Simulation summary

At the HSE level, a Sb atom occupying an In lattice site in InP (in its lowest form at each charge) shows a triply degenerate eigenvalue of the elastic dipole tensor (q = 0, > 0 for dilatation of the crystal) of 5.2 eV.